{"formula": "acetylacetone (enol) adsorbed on hydroxylated bixbyite Y2O3(111), with 3.1 bridging OH per nm²", "case": "not dissociated, surface concentration 0.52E14 cm-2", "xc": "ωB97M-V//r2SCAN+rVV10", "remark": "not checked against measurements; at best metastable, as a reacted form is lower in r2SCAN+rVV10", "adsorption energy (negative if bound) [eV]": -1.76}
{"formula": "monoclinic InGaZnO₄", "sg": "P2/m", "case": "nearest-neighbor V_In–V_O pair, Ga and Zn ordered in rows, charge -1, on the O site with 1 Zn at 1.98 Å and 3 In at 2.15 to 2.17 Å and the In site with 6 O at 2.15 to 2.21 Å, atom: In with 6 O at 2.06 to 2.32 Å, 3.2 Å from the defect", "xc": "r2SCAN ΔSCF", "remark": "such values missed their lab check, which had only other elements", "core-level In 3d binding-energy shift (relative to the same site in the perfect crystal) [eV]": -0.81, "core-level In 3d binding-energy shift (relative to the mean over In's sites in the perfect crystal) [eV]": -0.84, "initial-state part of the In 3d shift (relative to the same site in the perfect crystal) [eV]": -0.82, "final-state (screening) part of the In 3d shift (relative to the same site in the perfect crystal) [eV]": 0.01}
{"formula": "Ge-substituted Pca2₁ ZrO₂, 6.25% of cation sites", "case": "fully relaxed, single Zr₃₀Ge₂O₆₄ SQS", "xc": "r2SCAN+rVV10", "mean Born effective charge of Ge [e]": 4.45, "mean Born effective charge of Zr [e]": 5.36, "mean Born effective charge of O [e]": -2.65}
{"formula": "2,2,6,6-tetramethyl-3,5-heptanedione (enol) adsorbed on amorphous SiO2 with 2.1 OSiMe3 and 2.1 OH per nm²", "case": "not dissociated, surface concentration 0.69E14 cm-2", "xc": "r2SCAN+rVV10", "remark": "not checked against measurements; distant slab atoms move, so it may depend on the cell's size; one small patch, and a learned potential made the glass; the surface is metastable, as it has a lower form; at best metastable, as a reacted form is lower in r2SCAN+rVV10", "adsorption energy (negative if bound) [eV]": -0.89}
{"formula": "CuAu-I ordered In₀.₅Ga₀.₅As", "case": "point defect Ir_Ga, M_tot = 1 μ_B at q = +1, M_tot = 2 μ_B at q = 0", "xc": "HISS", "remark": "the spin is unsure", "mass-weighted displacement ΔQ between the charge states (+1/0) [amu^½ Å]": 2.90, "largest displacement of an atom between the charge states (+1/0) [Å]": 0.12}
{"formula": "Br adsorbed on clean Ge(100)-p(2×2) with tilted dimers, 3.1 atoms/nm²", "case": "reaction Br(g) → Br(surface), 1.28 nm² supercell", "xc": "HSE06//r2SCAN+rVV10", "remark": "r2SCAN+rVV10 missed its lab check on metals", "mean reaction energy (from zero up to this coverage) [eV]": -2.96}
{"formula": "fluorine interstitial (F_i) in a-In-Ga-Zn-O with In:Ga:Zn = 2:2:1", "case": "EF = E_CBM, μ = ½E(F₂)", "xc": "HISS", "remark": "a learned potential made the glass; not checked against measurements", "standard deviation over sites of the formation energy (charge -1) [eV]": 0.39}
{"formula": "monoclinic HfO2", "sg": "P21/c", "case": "Sn on Hf's site, charge -1, spin 1/2, about C1 symmetry, nucleus: O with 2 Hf at 2.02 to 2.10 Å and 1 Sn at 2.09 Å, 2.09 Å from the atom with the most spin", "xc": "HSE06", "remark": "this charge is never the stable one", "principal ¹⁷O hyperfine value (smallest in size) [MHz]": -66.9, "principal ¹⁷O hyperfine value (middle in size) [MHz]": -67.5, "principal ¹⁷O hyperfine value (largest in size) [MHz]": -97.5, "core-polarization part of the isotropic ¹⁷O hyperfine coupling [MHz]": 7.17}